First-principles data

| Crystal | Space group | Case | Method | Result |
|---|---|---|---|---|
| Y2IrP | Amm2 | 193Ir Mössbauer spectrum | DFT-r2SCAN | quadrupole splitting ΔEQ of Ir 4.50 mm/s; iridium electric field gradient (Vzz) 29.1 ×10²¹ V/m²; EFG asymmetry parameter η at the Ir site 0.14 |
| MnIrO6 | C2 | 193Ir Mössbauer spectrum | r2SCAN+rVV10 | quadrupole splitting ΔEQ of Ir -2.71 mm/s; iridium electric field gradient (Vzz) -16.5 ×10²¹ V/m²; EFG asymmetry parameter η at the Ir site 0.62 |
| Sc4MgIr2Cu | R-3m | 193Ir Mössbauer spectrum | DFT-r2SCAN | quadrupole splitting ΔEQ of Ir -0.22 mm/s; iridium electric field gradient (Vzz) -1.40 ×10²¹ V/m²; EFG asymmetry parameter η at the Ir site 0.00 |
| AgAu2Al2 | P4/mbm | 197Au Mössbauer spectrum | DFT-r2SCAN | quadrupole splitting ΔEQ of Au 0.56 mm/s; gold electric field gradient (Vzz) 5.21 ×10²¹ V/m²; EFG asymmetry parameter η at the Au site 0.31 |
| Au2ZnSb | C2/m | 197Au Mössbauer spectrum | DFT-r2SCAN | quadrupole splitting ΔEQ of Au 0.78 mm/s; gold electric field gradient (Vzz) 6.54 ×10²¹ V/m²; EFG asymmetry parameter η at the Au site 0.90 |
| Ba8Au2In3 | Cmmm | 197Au Mössbauer spectrum | DFT-r2SCAN | quadrupole splitting ΔEQ of Au 0.56 mm/s; gold electric field gradient (Vzz) 5.22 ×10²¹ V/m²; EFG asymmetry parameter η at the Au site 0.19 |
| Ba7AuSb2O2 | I4/mmm | 197Au Mössbauer spectrum | r2SCAN+rVV10 | quadrupole splitting ΔEQ of Au 0.34 mm/s; gold electric field gradient (Vzz) 3.19 ×10²¹ V/m²; EFG asymmetry parameter η at the Au site 0.32 |
| Ti2IrIn | P4/mmm | 193Ir Mössbauer spectrum | DFT-r2SCAN | quadrupole splitting ΔEQ of Ir -0.72 mm/s; iridium electric field gradient (Vzz) -4.68 ×10²¹ V/m²; EFG asymmetry parameter η at the Ir site 0.00 |
| YMg4Ir | Pmma | 193Ir Mössbauer spectrum | DFT-r2SCAN | quadrupole splitting ΔEQ of Ir -1.69 mm/s; iridium electric field gradient (Vzz) -10.6 ×10²¹ V/m²; EFG asymmetry parameter η at the Ir site 0.47 |
| Li2MnIrO6 | C2 | 193Ir Mössbauer spectrum | DFT-r2SCAN | quadrupole splitting ΔEQ of Ir 1.12 mm/s; iridium electric field gradient (Vzz) 7.10 ×10²¹ V/m²; EFG asymmetry parameter η at the Ir site 0.39 |
| La5Ir2Ag2 | Cmce | 193Ir Mössbauer spectrum | DFT-r2SCAN | quadrupole splitting ΔEQ of Ir -1.60 mm/s; iridium electric field gradient (Vzz) -10.3 ×10²¹ V/m²; EFG asymmetry parameter η at the Ir site 0.20 |
| BaIrAs | P213 | 193Ir Mössbauer spectrum | r2SCAN+rVV10 | quadrupole splitting ΔEQ of Ir 4.48 mm/s; iridium electric field gradient (Vzz) 29.1 ×10²¹ V/m²; EFG asymmetry parameter η at the Ir site 0.00 |